Calculations on Mg₅HgS₄Se₂ (space group P3m1) with WC yield a CBM effective mass of 0.20 mₑ. Calculations on NaBaTiBiO₆ (space group F-43m) with HSE06 hybrid DFT yield a CBM effective mass of 0.35 mₑ. With DFT (PBEsol), we obtain for Zn₂HgS₂Te (space group I-4m2) a CBM effective mass of 0.06 mₑ. Calculations on Cs2AuBi (space group Cmcm) (+1.5% biaxial strain in the (100) plane) with r2SCAN meta-GGA yield a CBM effective mass of 0.23 mₑ. Calculations on KLiCrO₄ (space group I-4) (+2% biaxial strain in the (001) plane, other dimensions held) with MGGAC yield a CBM effective mass of 4.90 mₑ. Calculations on Hg₃Bi₂S₂Cl₈ (space group C2/m) with PBEsol+D3(BJ) yield a CBM effective mass of 1.73 mₑ. With TASK, we obtain for Rb₃CoH₆ (space group Fm-3m) (-1.2% biaxial strain in the (111) plane) a CBM effective mass of 0.84 mₑ. Calculations on SrLaGaO4 (space group I4mm) (on the lattice of SrLaAlO4) with HSE06 hybrid DFT yield a CBM effective mass of 0.56 mₑ. Calculations on zinc telluride (space group P6₄22) (-3% biaxial strain in the (10-10) plane) with HSE06 hybrid DFT yield a CBM effective mass of 0.09 mₑ. Experimentally, unstrained ZnTe (F-43m) has an electron mass of 0.12 m_e (weighted average over directions). With PBEsol+D3, we obtain for carbon dioxide (space group P4₂/mnm) (at 4 GPa) a CBM effective mass of 1.14 mₑ. With vdW-DF-cx, we obtain for SrAsH (space group R3m) (-1.5% biaxial strain in the (0001) plane) a CBM effective mass of 0.33 mₑ. Calculations on Pb₅Ge₃O₈ (space group I4mm) with DFT (PBEsol) yield a CBM effective mass of 0.30 mₑ. Calculations on Ca₃PClBr₂ (space group P4/mmm) with optB88-vdW yield a CBM effective mass of 0.40 mₑ. Calculations on MgPb₄SSe₄ (space group I4/m) (+1% biaxial strain in the (001) plane) with r2SCAN meta-GGA yield a CBM effective mass of 0.23 mₑ. Calculations on Pb2CdSnTe4 (space group R-3m) with HSE06 hybrid DFT yield a CBM effective mass of 0.13 mₑ. Calculations on Hf₂N₂BrI (space group Pmm2) with rev-vdW-DF2 yield a CBM effective mass of 0.44 mₑ. With r2SCAN meta-GGA, we obtain for La₆BiSbO₆ (space group Cm) a CBM effective mass of 0.86 mₑ. Calculations on CrInO₄ (space group P-3m1) (on the lattice of MoInO4) with DFT (PBEsol) (remark: doubtful) yield a CBM effective mass of 3.00 mₑ. Calculations on Cd₃Be₂STe₄ (space group Cm) with HISS yield a CBM effective mass of 0.18 mₑ. Calculations on Cd₃Hg₂Zn₃S₈ (space group P3m1) (-1% uniaxial strain along [0001]) with r2SCAN meta-GGA yield a CBM effective mass of 0.14 mₑ. With r2SCAN meta-GGA, we obtain for Ba2Si3O8 (space group P21) a CBM effective mass of 0.47 mₑ. With r2SCAN meta-GGA, we obtain for 8H-zinc monosulfide (space group P6₃mc) (+2.4% biaxial strain in the (11-20) plane, other dimensions held) a CBM effective mass of 0.19 mₑ. In the lab, unstrained ZnS (hexagonal (C6v)) shows an electron mass of 0.28 m_e (single crystal). Calculations on Ca₃Mg₆Sb₂NAs₃ (space group P31m) with TPSS yield a CBM effective mass of 0.17 mₑ. With DFT-LDA, we obtain for YGaO₃ (space group P4mm) (on the lattice of BiGaO3) a CBM effective mass of 0.31 mₑ. Calculations on C₆H₈O₄ (space group P1) (+3.6% biaxial strain in the (010) plane, other dimensions held) with r2SCAN+D3(BJ) (remark: doubtful) yield a CBM effective mass of 3.05 mₑ. With rev-vdW-DF2, we obtain for phosphorus(III) fluoride (space group Ama2) (+1.5% biaxial strain in the (100) plane, other dimensions held) a CBM effective mass of 2.09 mₑ. With vdW-DF-cx, we obtain for Mg4SSe3 (space group Amm2) (+2.4% biaxial strain in the (001) plane) a CBM effective mass of 0.21 mₑ. Calculations on Sr₄ZnCdGe₄O₂S₁₂ (space group P-4) with HSE12s yield a CBM effective mass of 0.28 mₑ. With rVV10, we obtain for monofluorosilane (space group P2₁/c) (+0.75% shear strain between [001] and [010]) a CBM effective mass of 0.80 mₑ. Calculations on InGa₄AlP₆ (space group Pmm2) (+3% uniaxial strain along [001]) with r2SCAN meta-GGA yield a CBM effective mass of 0.36 mₑ. With HSE06+D3, we obtain for GaBN2 (space group P-6m2) (at 2 GPa) a CBM effective mass of 0.60 mₑ. Calculations on C₄H₆I₂N₂Zn (space group Cmcm) (at 4 GPa) with HSE06+D3(BJ) yield a CBM effective mass of 1.43 mₑ.